Simulation summary

Formula	System	Theory	Result
pre-reaction complex of the gas-phase protolysis ZrF4 + CH3CH(CH3)OH → Zr(CH3CH(CH3)O)F3 + HF	singlet	ωB97X-D3(BJ)	separation of the hydrogen and fluorine atoms between which the reaction forms a bond 2.36 Å; bond order (Mayer) of the H–F bond formed on going from reactants to products 0.00
homogeneous gas-phase protolytic reaction between RhF6 and CH3SH producing Rh(CH3S)F5 and HF	-	ωB97X-D3(BJ)	length of the newly formed H–F bond in the second product 0.93 Å; H-F Mayer BO (bond formed, product 2) 0.97
TiF4 + CH3SH → Ti(CH3S)F3 + HF protolysis transition state in the gas phase	singlet path	ωB97X-D3(BJ)	r(H–F) for the bond being formed 1.15 Å; Mayer bond order between the bond-forming H and F atoms 0.45
the transition state of the gas-phase protolysis PtF6 + CH3CH(CH3)OH → Pt(CH3CH(CH3)O)F5 + HF	triplet path, step 2 of 2	ωB97X-D3(BJ)	separation of the hydrogen and fluorine atoms between which the reaction forms a bond 0.95 Å; bond order (Mayer) of the H–F bond formed on going from reactants to products 0.89